r2SCAN with HSE06 band edges predicts that gadolinium at a substitutional site in Si (optimal growth conditions for doping, Gd at -1.98 eV and Si at 0 eV on a chemical-potential scale where the pure elements are 0) (remark: not converged with the cell's size; the guest's 4f shell is frozen; not checked against measurements) has an energy of formation for net charge +1 with the electron chemical potential at the VBM of 3.90 eV, an energy of formation for net charge 0 with the electron chemical potential at the VBM of 4.42 eV, an energy of formation for net charge -1 with the electron chemical potential at the VBM of 5.14 eV and a ΔHf (EF = E_VBM + Eg/2) of 4.42 eV.
r2SCAN gives antipolar orthorhombic (Pbca) ZrO2 with Sr on 3.12% of the cation sites and compensating vacancies on 1.56% of the O sites (clamped to the polar phase's (111) plane at +3% biaxial strain, in its own lowest orientation, one quasi-random Zr31SrO63 cell) (remark: not checked against measurements) a ΔE vs. polar Pca21 film of 8.5 meV per formula unit.
RPBE//rev-vdW-DF2 gives the bond scission of adsorbed BHBr2 that gives BBr2* and H* on molybdenum (111) (remark: only an estimate, as no saddle converged; a reactant or product has no intact minimum; further bonds break past the saddle) an activation energy from the adsorbed reactant of 0.71 eV and an ETS − E(gas-phase reactant) of -1.26 eV.
r2SCAN+rVV10//rev-vdW-DF2 gives CH3N(C)CH2CNC adsorbed on the Co (0001) facet (remark: the same calculation in rev-vdW-DF2 missed its lab check; its magnetic state may differ from rev-vdW-DF2's) a formation energy E_f with respect to gaseous CH4, NH3 and H2 of 8.19 eV.
r2SCAN+rVV10//rev-vdW-DF2 gives the splitting of adsorbed H2 into 2 adsorbed hydrogen atoms on the rhodium (111) surface carrying 2.5 cyclopentadienyl groups per square nanometer (A = 1.57 nm²) (remark: the same calculation in rev-vdW-DF2 missed its lab check on clean surfaces' barriers; the slab's lower magnetic state isn't used; the top lies below the separated reactants or products) a reverse activation energy relative to the separately adsorbed products of 0.72 eV and an ETS − E(gas-phase reactant) of -0.42 eV.
B2GP-PLYP-D3(BJ)//ωB97X-D3(BJ) predicts that gaseous SiH(vinyl) (name: hydrido(vinyl)silicon) (remark: not checked against measurements) has an ionisation energy (vertical) of 8.56 eV, an adiabatic ionisation energy of 8.09 eV, an EA (vertical) of 0.81 eV, an electron affinity E(optimized neutral) − E(optimized anion) of 0.92 eV and a negative-ion vertical detachment energy of 0.94 eV.
ωB97M-V//r2SCAN+rVV10 gives ZnMe2 adsorbed on bare β-Ga2O3(010) (coverage 0.73 per nm², reacted: split into ZnCH3 (on O) and CH3 (on Ga), 1 Zn-C bond opened) (remark: not checked against measurements; the surface is metastable, as it has a lower form; other products may be lower) an energy change on reactive adsorption of the gas-phase molecule (negative if exothermic) of -3.03 eV.
r2SCAN+rVV10 gives the 180° domain wall on (10-10) in R3c LiNbO3 (X wall with the lattice strained +3% along both directions normal to the polar axis) a domain wall thickness 2ξ from a hyperbolic tangent fit of 2.3 Å.
HSE06 gives interstitial O in amorphous In-Ga-Zn-O with an In:Ga:Zn atomic ratio of 4:2:3 (at a site where it rests at charge 0 as a peroxide ion, with O bonded to Ga at 1.96 Å, Zn at 2.07 Å, and O bonded to Zn at 2.19 Å, In at 2.29 Å, In at 2.37 Å) (remark: a learned potential made the glass; not checked against measurements, and a related check on crystals missed; one site in one model) a trap level Et − Ev (0/2−) of 1.80 eV.
RPBE//r2SCAN+rVV10 predicts that the reaction H* + H* → H2(g) (recombinative desorption) at neighbouring atoms of two dimers in one row (Si-H and Si-H) on otherwise bare Ge(001)-2×1 with a single-atomic-layer Si termination (surface supercell of 2.56 nm²) (remark: not checked against measurements; a bare dimer is flat rather than buckled in some state; a state with two lone dangling bonds may have a lower, spin-polarized form; includes a rearrangement after desorption) has a desorption energy E_des (gaseous product) of -0.49 eV.
harmonic transition-state theory on r2SCAN+rVV10//rev-vdW-DF2 predicts that the reaction HN(CH3)2* → N(CH3)2* + H* on Si-terminated IrSi(011) (axes b < a < c) (remark: the same calculation in rev-vdW-DF2 missed its lab check on barriers) has a 200 °C forward rate constant, log10(k/s⁻¹) of 6.2, a 300 °C forward rate constant, log10(k/s⁻¹) of 7.4, a 400 °C forward rate constant, log10(k/s⁻¹) of 8.3, a log10(k_rev/s⁻¹) at 300 °C, per site at unit coverages of 6.7 and a log10 of the reaction probability per incident gas molecule at 300 °C of 0.0.
optB88-vdW//rev-vdW-DF2 predicts that the bond scission of adsorbed WO2Cl that gives WOCl* and O* on tungsten (110) (remark: this method puts whole depositions too far uphill) has a reaction energy E_rxn, non-interacting separate adsorbates of -0.87 eV.
r2SCAN+rVV10 predicts that the reaction Si-O + H2O → Si-OH + H-O of one molecule with one Si-O bond in amorphous Y2Si2O7 (at one 1.7 Å bond picked for a low product, with the attacked Si bonded to 4 O, and the leaving O to 2 Si and 1 Y at angles of 128° and 139° to the bond, with the molecule beside it, before it reacts) (remark: a learned potential made the glass; other bonds change too) has a r(Si_attacked–O_leaving) of 1.68 Å, a r(Si_attacked–O_molecule) of 3.44 Å, a separation between the incoming molecule's O and the transferred H of 0.98 Å and a distance between the leaving O and the transferred H of 5.52 Å.
rev-vdW-DF2 gives CH3C(CH3)NCH adsorbed on Ni/Si-terminated NiSi(111) a d_min(C–Si), adsorbate C to surface Si of 1.95 Å, a d_min(N–Si), adsorbate N to surface Si of 1.93 Å, a d_max(C-N) within the adsorbate of 1.46 Å and a longest C–C bond in the adsorbed species of 1.50 Å.
HSE06 gives wurtzite AlN with 25% Mg and 25% Ti on the cation sublattice (unstressed, disorder represented by a single Al24Mg12Ti12N48 quasirandom cell) (remark: this method missed its lab check) a computed bandgap (counting any defect levels) of 2.63 eV.
HSE06 predicts that substitutional iridium on the silicon site in 4H-SiC (P63mc) (at a hexagonal (h) Si lattice site, total spin moment 0 μB in the +1 charge state and 1 μB in the 0 charge state) (remark: such barriers missed their lab check, and real ones can be far lower) has a ΔEb for e⁻ capture (Marcus), initial charge state +1 of 0.95 eV, a ΔEb for hole capture, q = 0 (classical, from potential energy curves along the configuration coordinate) of 2.04 eV and a ΔEb for h⁺ capture (Marcus), initial charge state 0 of 1.79 eV.
r2SCAN+rVV10 predicts that SiCl4 on an otherwise clean Ta(110) surface (coverage 0.81 per nm², reacted: split into SiCl (on Ta) and 3 × Cl (on Ta), 3 Si-Cl bonds opened) (remark: this method missed its lab check; other products may be lower) has an energy change on reactive adsorption of the gas-phase molecule (negative if exothermic) of -7.40 eV.
r2SCAN ΔSCF predicts that an O atom (neighbours Ga at 1.88 Å (which has 5 O), Ga at 2.05 Å (5 O), In at 2.10 Å (5 O), In at 2.37 Å (6 O)) in amorphous indium-gallium oxide (1:1 In:Ga) (defect-free quenched configuration #3) (remark: not checked against measurements; a learned potential made the glass) has an O 1s chemical shift in binding energy, referenced to the average of all O sites in the defect-free film of 0.11 eV.
harmonic transition-state theory on optB88-vdW//rev-vdW-DF2 predicts that the surface reaction CH3C(N)NC(CH2)O(ads) + O(ads) → CH3C(N)NC(CH)O(ads) + OH(ads) on Cu(111) (remark: the same calculation in rev-vdW-DF2 missed its lab check on barriers) has a log10 of the forward rate constant in s⁻¹ at 200 °C, per site at unit coverages of 1.1, a log10 of the forward rate constant in s⁻¹ at 300 °C, per site at unit coverages of 3.2, a log10 of the forward rate constant in s⁻¹ at 400 °C, per site at unit coverages of 4.7 and a log10(k_rev/s⁻¹) at 300 °C, per site at unit coverages of 5.1.
r2SCAN+rVV10 predicts that In-substituted wurtzite GaN (8.33% cation-site substitution) ((0001) thin film under -3% biaxial strain, one quasirandom Ga44In4N48 supercell, monodomain state) (remark: not checked against measurements) has a piezoelectric tensor component e33 of 0.53 C/m², a piezoelectric tensor component e31 of -0.75 C/m², a piezoelectric tensor component e15 of -0.49 C/m² and an e31,f of -0.88 C/m².
PBE0-D3(BJ)/SMD//B3LYP-D4 gives the aqueous cleavage of the B-O bond of [B(OH)2F-OSiH3]⁻ (a cluster model of borosilicate glass) by acid hydrolysis with H3O⁺ (reactants plus 3 explicit H2O, etchant conc. 1 M, dissociative mechanism) (remark: this method missed its lab check) a Gibbs energy change ΔG for forming the prereaction complex from the separated reactants at 25 °C of -14.2 kJ/mol, a Gibbs energy of the first transition state relative to the separated reactants (B-O breaks, 25 °C) of 21.4 kJ/mol, a free energy of the bond-cleaved intermediate (no replacement group bound) with respect to the isolated reactants at 25 °C of -5.4 kJ/mol, a Gibbs free energy of TS2 (B–O bond formation) relative to the separated reactants at 25 °C of 20.0 kJ/mol and a G(product complex) − G(separated reactants) at 25 °C of -1.8 kJ/mol.
r2SCAN+rVV10 predicts that the etch step (*O)3SiF + COF2(g) → (*O)2SiF2 + *OCOF (COF2 breaking the Si-O back bond) on SiO2(101) (α-cristobalite, 4.9 F/nm²) (in-plane cell area of 1.63 nm²) has a new Si-F bond length in the product of 1.57 Å and a new O-C bond length in the product of 1.35 Å.
RPBE//rev-vdW-DF2 predicts that the bond scission of adsorbed CH3C(C)C(CH)CH3 that gives CH3C(C)C(C)CH3* and H* on ruthenium (10-11) has an activation energy from the adsorbed reactant of 0.40 eV.
LAK ΔSCF on r2SCAN geometries predicts that an In atom (with a share of the trapped electrons; neighbours O at 2.21, 2.28, 2.32, 2.33 and 2.36 Å; nearest metal Ga at 3.23 Å; 1.97 Å from the defect) at an O vacancy (charge 0; the missing O was bonded to 3 In and 1 Zn; nearest metals In at 1.9 Å, In at 2.0 Å, In at 2.4 Å, Zn at 2.7 Å and Ga at 3.6 Å) in amorphous oxide with a metal composition of In:Ga:Zn = 4:1:1 (remark: not checked against measurements; a learned potential made the glass; it may ionize in a larger cell) has an In 3d chemical shift in binding energy, referenced to the average of all In sites in the defect-free film of -0.45 eV.